Formula; Space group; Case; Functional; Remark; Result
*CH3CH2CH2 → *CH3CHCH2 + *H on NbSi2(10-12) (Si-terminated); -; -; r2SCAN+rVV10//rev-vdW-DF2; the same calculation in rev-vdW-DF2 missed its lab check; forward activation barrier from the adsorbed reactant 1.55 eV
clean W(110); -; "reaction Mo(C6H6)2 → C12H11Mo* + H* (by C-H scission) at a full inhibitor layer of butanethiol (bound by BuSH → C4H9* + S* + ½ H2; 2.7 per nm²), 1.48 nm² of surface per supercell"; r2SCAN+rVV10; "not checked against measurements; from a constrained structure, not a true saddle; the inhibitors move aside, over an unknown barrier; the top may be a constrained point on the way into the layer; the true top may be higher"; transition-state energy relative to the adsorbed state 2.26 eV
hexagonal La2O3; P-3m1; Zn on La's site next to a vacancy of La, in the lowest form on its migration path; GGA-PBEsol; "the pair may not be bound; a rival form or path lies close; not checked against measurements"; "relaxation volume ΔV_rel of the -4 charge state, Fermi energy at the valence band edge 3.6 Å³; relaxation volume at charge -4, Fermi level at the bottom of the conduction band 2.3 Å³"
the intermediate in the aqueous cleavage of the Si-O bond of SiH2(OH)-OSiH3 (a cluster model of hydrogen silsesquioxane) by H3PO4; -; "3 further explicit waters, etchant at 1 mol/L, associative path; at this point: adduct"; B3LYP-D4/C-PCM; -; interatomic distance r(Si-O) for the bond to the departing group 1.691 Å